formula & space group & method & optical reflectivity R at 450 nm [%] & optical reflectivity R at 550 nm [%] & optical reflectivity R at 633 nm [%] & optical reflectivity R at 650 nm [%] \\
\hline
YRuRh2C & P4/mmm & DFT (r2SCAN) & 49 & 51 & 54 & 53 \\
PtCu4Ga & P-3m1 & DFT (r2SCAN) & 49 & 59 & 70 & 72 \\
HfNbMn4 & F-43m & DFT (r2SCAN) & 52 & 54 & 56 & 57 \\
orthorhombic Hf6RhZn5 & #71 & DFT (r2SCAN) & 53 & 55 & 54 & 54 \\
Ni2HfGa & P63/mmc & DFT (r2SCAN) & 43 & 42 & 41 & 43 \\
CaMg2CuAu4 & R-3m & DFT (r2SCAN) & 59 & 71 & 77 & 77 \\
monoclinic Ag2ZnGa3 & #12 & DFT (r2SCAN) & 81 & 82 & 82 & 82 \\
hexagonal La3CuAl3Sn2 & #189 & DFT (r2SCAN) & 53 & 58 & 57 & 57 \\